With LAK with a full core hole on r2SCAN geometries, we obtain for an O atom (neighbours Ga at 1.83 Å (which has 4 O), Ga at 1.89 Å (5 O), Ga at 2.14 Å (5 O); 1.59 Å from the defect) at an O vacancy (charge +2; the missing O was bonded to 3 Ga; nearest metals Ga at 1.4 Å, Ga at 2.0 Å, Ga at 2.3 Å, Ga at 2.7 Å and Ga at 3.3 Å) in Ga₂O₃ in the amorphous phase (1 eV broadening, energy scale calibrated to ZnO's measured peak) (remark: not checked against measurements; a learned potential made the glass) a σ_peak (O K-edge absorption, 1st of 4 peaks) of 0.84 Mb, a σ_peak (O K-edge, 2nd of 4 peaks) of 0.75 Mb, a peak absorption cross section σ_peak at the oxygen K edge (3rd peak out of 4) of 0.91 Mb and a cross section at the 4th of 4 maxima in the O K-edge XANES of 0.60 Mb.
Calculations on silicon-doped rocksalt Zn₀.₆₇Mg₀.₃₃O, dopant site fraction 2.08%, compensating cation-vacancy site fraction 2.08% (stress-free, one quasi-random Zn30Mg16SiO48 cell) with HSE06 on r2SCAN+rVV10 geometries (remark: the same calculation in r2SCAN+rVV10 missed its lab check) yield a total energy relative to the wurtzite structure of 86.6 meV per formula unit.
Calculations on an O atom (bonded to 1 In, 1 Ga and 2 Zn; 3.25 Å from the defect) at interstitial H (charge -1; as H on metal; nearest metals Zn at 1.6 Å, Ga at 1.9 Å, Ga at 3.0 Å, Ga at 3.1 Å and Ga at 3.2 Å) in a-In–Ga–Zn–O with cation ratio In:Ga:Zn = 1:2:1 with LAK on r2SCAN geometries (remark: such values missed their lab check; a learned potential made the glass; usually not the lowest form at this charge) yield an electric quadrupole coupling constant C_Q of the O-17 nucleus of -2.60 MHz.
Calculations on an uncharged 180° domain wall in an SnS-type monolayer of Sn2SSe (Sn and S above, Sn and Se below) (started on a row with an upper metal, two walls per 10 cells) with DFT (LDA) (remark: not checked against measurements; the wall may be at a saddle, and functionals differ widely) yield a domain-wall energy per unit length (negative when stripes are favoured) of 9.17 meV/Å, a domain-wall width estimated from the steepest between-row gradient of 10.4 angstrom and a ratio of the peak polar displacement between domain walls to that of the monodomain layer of 0.90.
Calculations on In-site Mg next to In-site Mg in bixbyite indium oxide in Ia3̄, no. 206 (in its lowest form at each charge) with hybrid DFT (HSE06) (remark: the pair may not be bound; its two charges lie on unlike sites or axes; not checked against measurements) yield a (-2/0) CTL above the VBM of 1.66 eV, a pressure derivative of the (0/-2) level position above the valence-band maximum of 3 meV/GPa and a pressure coefficient of the (0/-2) transition level relative to the conduction band, as depth below the CBM of 34 meV/GPa.
With PBEsol ΔSCF on r2SCAN+rVV10 geometries, we obtain for a surface Zn atom (bonded to 3 O, and to O of the adsorbate; 1.4 Å below the adsorbate-free surface's top heavy atom) beside the adsorbed product of the step O-GaMe2* + H2O → O-GaMe(OH)* + CH4 (earlier: GaMe3 binds at O-H and loses Me as CH4) on hydroxylated (0001) slab of wurtzite ZnO (bridging OH: 5.6 nm⁻²) (coverage 0.92 per nm²) (remark: its lab check passed, but had no case like this; the slab has an unscreened polarization field; the slab's own field lowers the top's lines by roughly 0.2 eV against the substrate's; the product may have lower forms) a Zn 2p3/2 core-level shift with respect to the substrate line of -0.08 eV.
Calculations on Si on Hf's site next to Si on Hf's site in HfO2 in Pca21 (charge -1, spin 1/2, about C1 symmetry) with DD-PBE0 on HSE06 geometries (remark: this charge is never the stable one; the electron may be partly the host's own) yield a summed spin population Σρ(Hf) of 0.03 electrons, a summed spin population Σρ(O) of 0.35 electrons and a summed spin population Σρ(Si) of 0.62 electrons.
Calculations on a regular Si atom (as a self-trapping site) near the interface of HfO2/SiO2 on Si(110) (0.2 Å into the amorphous HfO2 from interface 3, the second interface of SiO2 with HfO2, at a site bonded to 4 O, Fermi level at the VBM of Si) with hybrid DFT (HSE06) (remark: one site in one model; not checked against measurements) yield an energy to form charge state 0 from the neutral as-built site of 0.00 eV.
With PBEsol ΔSCF on r2SCAN+rVV10 geometries, we obtain for a surface Zr atom (bonded to 6 O, and to C of the adsorbate; 1.3 Å below the adsorbate-free surface's top heavy atom; one of 3 alike) beside intact adsorbed MgCp2 on bare monoclinic-phase ZrO₂ (1̄11) substrate (coverage 0.75 per nm²) (remark: its lab check passed, but had no case like this; partly dissociated, with a bond stretched by over 18%; less sure for a transition metal in a compound) a Zr 3d5/2 core-level shift with respect to the substrate line of 0.01 eV.
Calculations on Ga-site Si next to Ga-site Zn in CuAu-I ordered InGaAs₂ in P4̄m2, no. 115 (In and Ga in alternate (001) planes (the real alloy is mostly random), charge 0) with DFT (r2SCAN) (remark: such values missed their lab check, which had only other elements; one k-point can split like atoms by about 0.3 eV) yield an initial-state In 3d core-level binding-energy shift relative to the perfect crystal, averaged over 4 atoms 3.6 Å from the defect center of 0.03 eV, an initial-state Ga 2p core-level binding-energy shift relative to the perfect crystal, averaged over 2 atoms 4.6 Å from the defect center of 0.12 eV, an initial-state In 3d ΔBE referenced to the defect-free host (1 atom, distance to defect center 5.5 Å, algebraic minimum over 2 nonequivalent sites at that distance) of -0.11 eV, an initial-state ΔE_B(In 3d) w.r.t. perfect crystal (one atom at r = 5.5 Å from defect center, higher-valued of 2 site types at this r) of 0.13 eV and an initial-state Ga 2p core-level shift ΔE_B with respect to the perfect crystal for the atom at 6.2 Å from the defect centre of 0.13 eV.
Calculations on BP (F-43m) with Si on 1.56% of the P sites (6.7×10²⁰ cm⁻³) (periodic array of neutral dopants, at the undoped r2SCAN lattice, no spin-orbit coupling) with LAK on r2SCAN geometries (remark: the same calculation in HSE06 missed its lab check) yield a rigid-band optical mass of the undoped host at the same hole density of 0.398 m_e and a ħω_p (unscreened, undoped host in the RBA, equal hole density) of 1.52 eV.
Calculations on an N atom (bonded to 2 C and Si, and to Ga of the surface) of intact adsorbed SiH(NMe2)3 on bare GaAs(110) (coverage 0.74 per nm²) with r2SCAN ΔSCF on r2SCAN+rVV10 geometries (remark: its lab check passed, but had no case like this) yield a binding energy E_b of the nitrogen 1s level with respect to the vacuum level of the surface without adsorbates (calibrated to one measured line) of 404.35 eV.